Task: estimate the strained cells' levels (r2SCAN, without spin-orbit coupling) result for Bi2Te2S [#166] (temperature: 600, bands: hse06, carriers: electrons, doping: 19).
Answer: electron deformation potential 5.1 eV

Task: estimate the r2SCAN result for the (105) surface of Sc3O2N [Immm].
Answer: electron work function 2.47 eV

Task: estimate the linear response in r2SCAN result for Pt.
Answer: EPC constant λ 0.61
In experiments on it, the electron–phonon coupling constant is 0.6 (empirical, from tunnelling, Tc and specific heat).

Q: What does PBEsol give for stannite Cu2ZnGeTe4 (wavelength: 250, thickness: 10)?
A: The spectral reflectance at 250 nm is 42 %, the quasi-static Q_LSPR (−ε1/ε2) at 250 nm is 0.039, the L* value is 67, the a* value is -3, the CIELAB yellow-blue coordinate b* is -1 and the C* value in CIELAB colour space is 3.

Q: What does r2SCAN give for Y2SnSe [#141]?
A: The formation energy per atom is -1.48 eV atom⁻¹.

Q: What does phonons at Γ and the response to a field (r2SCAN+rVV10) give for KBaPSe4 [Pnma]?
A: The εs (AMSET input) is 9.4 and the effective PO phonon energy ħω_PO is 15 meV.

Q: What does Boltzmann equation in r2SCAN, with Mo's mass set to 24.3 give for Mg3MoN4 [#31] (temperature: 300, mass of: Mo, mass: 24.3)?
A: The r2SCAN Boltzmann-transport lattice thermal conductivity κ_lat at 300 K, averaged over x, y and z, with the mass of one element artificially changed is 40.62 W m⁻¹ K⁻¹, the lattice thermal conductivity along the most conductive direction at 300 K (BTE, r2SCAN, atomic mass of one element changed) is 43.33 W m⁻¹ K⁻¹, the κ_lat along the lowest-conductivity axis (T = 300 K, BTE, r²SCAN, mass of one atomic species changed) is 37.27 W m⁻¹ K⁻¹, the κ_lat anisotropy ratio (max/min) at 300 K from the r2SCAN phonon BTE with mass substitution on a single element is 1.16, the mean phonon thermal conductivity of the isotopically pure crystal at 300 K from the Boltzmann transport equation in r2SCAN, with the mass of one element altered is 43.01 W m⁻¹ K⁻¹ and the average phonon linewidth-to-frequency ratio at 300 K from the r2SCAN Boltzmann transport equation with the mass of one element modified is 0.57 %.

Task: estimate the r2SCAN result for Zr5AlSn2 [#140].
Answer: formation energy per atom -0.59 eV atom⁻¹

Task: estimate the r2SCAN result for the (010) surface plane of Y2Ge3 [#71].
Answer: E_surf 0.86 J m-2

Task: estimate the r2SCAN's bands fitted to HSE06's (with spin-orbit coupling) result for ScSb3Te6 [R-3m] (temperature: 900, bands: hse06, doping: 19).
Answer: HSE06+SOC band gap of the bands used (negative for band overlap) 0.87 eV

Q: What does r2SCAN+rVV10 give for ScSbS3 [#62]?
A: The shear modulus μ is 24 GPa and the Young's modulus of elasticity is 59 GPa.

Q: What does r2SCAN give for Sr4Ru3O12 [#31]?
A: The atomic volume is 12.8 Å3/atom.